Calculated properties

formula  symmetry  case  theory  result
tetragonal NbRu  -  [110] axis strained uniaxially by +1%  SevenNet-0 (machine-learned potential)  lowest q = 0 optical phonon frequency ν_opt (minus sign if imaginary) -28.24 cm-1
TiSiC2  P3m1  on the lattice of HfSiC2  PBE  lowest q = 0 optical phonon frequency ν_opt (minus sign if imaginary) 106.5 cm-1
hexagonal diamond Si  -  (0001) biaxial strain, ε = -0.75%  PBEsol  lowest q = 0 optical phonon frequency ν_opt (minus sign if imaginary) 93.76 cm-1
GeSiO4  Cmmm  -  PET-OMat-S (machine-learned potential)  lowest q = 0 optical phonon frequency ν_opt (minus sign if imaginary) 141.2 cm-1
zinc-blende GeC  -  [111] axis strained uniaxially by +3.6%  GFN1-xTB (tight binding)  lowest q = 0 optical phonon frequency ν_opt (minus sign if imaginary) 544.3 cm-1
CrBr3  -  sheet  r2SCAN  lowest q = 0 optical phonon frequency ν_opt (minus sign if imaginary) 68.91 cm-1
ScAlN2  C2/m, No. 12  -  PBEsol  lowest q = 0 optical phonon frequency ν_opt (minus sign if imaginary) 212.8 cm-1; average high-frequency dielectric constant 8.171; mean long-wavelength refractive index 2.858
Cu2SnPd  P-6m2, No. 187  -  PBE  lowest q = 0 optical phonon frequency ν_opt (minus sign if imaginary) 72.11 cm-1
HfZrC2  R-3m, No. 166  (0001) biaxial strain, ε = +1%  PBEsol  lowest q = 0 optical phonon frequency ν_opt (minus sign if imaginary) 162.6 cm-1
Li2PdCd  Fm-3m, No. 225  -  PET-MAD-S 1.6 (machine-learned potential)  lowest q = 0 optical phonon frequency ν_opt (minus sign if imaginary) 96.78 cm-1
Fe7Mn  P-6m2, No. 187  -  MACE-MPA-0 (machine-learned potential)  lowest q = 0 optical phonon frequency ν_opt (minus sign if imaginary) 57.64 cm-1
Cu2Zn3O5  R3m, No. 160  -  MACE-MPA-0 (machine-learned potential)  lowest q = 0 optical phonon frequency ν_opt (minus sign if imaginary) 39.03 cm-1
wurtzite CdTe  P63mc  -  r2SCAN  lowest q = 0 optical phonon frequency ν_opt (minus sign if imaginary) 28.33 cm-1
SrSnO3  Pm-3m, No. 221  P = 20 GPa  PBEsol  lowest q = 0 optical phonon frequency ν_opt (minus sign if imaginary) 119.0 cm-1; average high-frequency dielectric constant 3.998; mean long-wavelength refractive index 2.000; n_e − n_o 0.000
PtNiAl2  P4/mmm, No. 123  -  CHGNet 0.3.0 (machine-learned potential)  lowest q = 0 optical phonon frequency ν_opt (minus sign if imaginary) 86.13 cm-1
wurtzite BP  -  [11-20] axis strained uniaxially by +3%  MACE-MPA-0 (machine-learned potential)  lowest q = 0 optical phonon frequency ν_opt (minus sign if imaginary) 192.0 cm-1